DFT results

Cu2ZnGeTe4 in I-42m, electrons by HSE06+SOC -> peak relaxation-time-normalized power factor at 300 K 3.7 ×10¹⁰ W/(m K² s), peak relaxation-time-normalized power factor at 600 K 11 ×10¹⁰ W/(m K² s), peak relaxation-time-normalized power factor at 900 K 20 ×10¹⁰ W/(m K² s)